First-principles data

[r²SCAN] monoclinic Y₂Sc₃Rh₂ in No. 15: magnetization M = 0.00 μ_B/atom
[r²SCAN] hexagonal YPd₃Ga₂ in No. 194, (101̄2) face: surface energy σ = 1.42 J/m^2
[r2SCAN+rVV10] orthorhombic Sc₇Ga₂Te₂ in No. 44: volume per atom = 22.5 Å³/atom
[r²SCAN] orthorhombic Sc₃PS₂ in No. 71, interstitial He atom (remark: in a cell of 12 atoms): He binding energy (one added atom) = -2.40 eV, change in cell volume induced by one extra helium atom = 9.0 Å³
[r2SCAN+rVV10] AlGeP in P3m1: elastic shear modulus = 52 GPa, Young's modulus = 130 GPa
[r²SCAN] monoclinic Ca₃AuSn₃ in No. 12, neutral vacant Sn site, Sn-rich growth conditions: E_form = 1.54 eV
[r²SCAN] tetragonal tungsten silicide in No. 139, interstitial F atom: F binding energy (one added atom) = -2.76 eV, change in cell volume induced by one extra fluorine atom = 15.9 Å³, change in total magnetic moment of the cell on adding one F atom = 0.00 μB
[r²SCAN] tetragonal RuBe₃Cd₄Sn₈P₁₆ in No. 82: heat of formation = -0.17 eV/atom
[the study of doping limits (r2SCAN+rVV10, against HSE06's band edges)] rhombohedral Pb₂SeS in No. 166: n-type doping limit below the CBM = -0.24 eV, p-type doping limit above the VBM = -0.51 eV
[r²SCAN] orthorhombic Mo₄N₃ in No. 44, interstitial Ne atom (remark: in a cell of 21 atoms): Ne binding energy (one added atom) = -7.55 eV, change in cell volume induced by one extra neon atom = 15.2 Å³
[r2SCAN+rVV10] cubic SrCuGa in No. 198, (110) face: surface energy σ = 1.00 J/m^2
[r²SCAN] ScPd6Si4 in P-6m2: mass density = 8.04 g/cm³, E_compound − E_competing phases = 1 meV atom⁻¹, cohesive energy = 5.06 eV/atom, DOS at the Fermi level = 0.36 per eV per atom
[r²SCAN] orthorhombic SrHgSiSe₄ in No. 40: magnetization M = 0.00 μ_B/atom
[r²SCAN] Lu12RuTa3O28 in C2: incompressibility = 161 GPa
[r²SCAN] Ti6ON in P-31c: mass density = 4.84 g/cm³, E_compound − E_competing phases = 17 meV atom⁻¹, cohesive energy = 5.77 eV/atom, DOS at the Fermi level = 0.48 per eV per atom
[r²SCAN] orthorhombic NbPd₂ in No. 71: volume per atom = 15.6 Å³/atom
[r2SCAN+rVV10] rhombohedral KV₂Te₃ in No. 166, (101̄7) face: work function φ = 3.84 eV
[r²SCAN] Ti5VIr6 in Immm: volume per atom = 14.7 Å³/atom
[r²SCAN] monoclinic Sr₃CaRu₂O₉ in No. 14: theoretical band gap = 1.30 eV
[r²SCAN] Mg5Ti13O30 in Pm: elastic shear modulus = 76 GPa, Young's modulus = 201 GPa
[r²SCAN] hexagonal ZrRhGa in No. 189: heat of formation = -0.90 eV/atom
[r2SCAN+rVV10] triclinic Ag₈Hg₃Ge₄WTe₈S₈ in No. 1: heat of formation = -0.11 eV/atom
[r2SCAN+rVV10] monoclinic ZrTiS₆ in No. 6: volume per atom = 19.8 Å³/atom
[HSE06] monoclinic Ge₃Se₂S in No. 12: theoretical lowest direct bandgap = 0.16 eV, theoretical Eg (with SOC) = 0.13 eV
[r²SCAN] triclinic BiZn₂VO₆ in No. 2: incompressibility = 83 GPa
[r²SCAN] monoclinic In₂HfS₃ in No. 11, neutral vacant S site: change in net magnetic moment per vacancy = 0.00 μB
[r²SCAN] TlAc3O6 in Cmc21: mass density = 8.88 g/cm³, E_compound − E_competing phases = -23 meV atom⁻¹, cohesive energy = 5.89 eV/atom
[r2SCAN+rVV10] monoclinic Sc₆Se₂S in No. 14: mass density = 4.10 g/cm³, E_compound − E_competing phases = 62 meV atom⁻¹, cohesive energy = 5.02 eV/atom, DOS at the Fermi level = 0.68 per eV per atom
[r²SCAN] C15 YIr2 in Fd-3m, (110) surface: surface energy σ = 2.18 J/m^2
[r²SCAN] tetragonal Co₅Si₂B in No. 140, single tin impurity atom: heat of solution of tin on the silicon sublattice = 1.59 eV, Si-site substitutional solution enthalpy of Sn at solute saturation = 1.59 eV, volume change per Sn atom substituting for Si = 9.7 Å³
[r2SCAN+rVV10] orthorhombic Sc₃CO₂ in No. 71: elastic shear modulus = 141 GPa, Young's modulus = 337 GPa
[r2SCANh] trigonal Al₄V₂O₉ in No. 165: magnetization M = 0.00 μ_B/atom